First-principles data

Al3SbAs2 (space group P-3m1), P3m1 order with 33% unlike pairs by TPSS (remark: doubtful: it includes the strain energy of another functional's geometry) → E_form -0.15 eV per atom
As3GaIn3Sb (space group P4/mmm) by PBEsol → E_form 0.02 eV per atom
FeO4Si4 (space group Cmmm) by r2SCAN+rVV10 → E_form -1.13 eV per atom
CsF6KTe (space group P312) by PBEsol → E_form -2.50 eV per atom
Li2Na2PRb2Sb (space group Pm) by PET-MAD-S 1.6+D3(BJ) (machine-learned potential) → E_form -0.53 eV per atom
HfMo3Se2Te6 (space group P3m1) by PET-OMat-S (machine-learned potential) (remark: doubtful: it includes the strain energy of another functional's geometry) → E_form -0.46 eV per atom
CrN (space group P63/mmc) by TPSS (remark: doubtful: it includes the strain energy of another functional's geometry) → E_form -0.52 eV per atom [measured: CrN (Fm-3m): formation enthalpy -123.1 kJ/mol (298 K)]
AuCu2Hf3Zn3 (space group P-62m) by optB88-vdW (remark: doubtful: it includes the strain energy of another functional's geometry) → E_form -0.26 eV per atom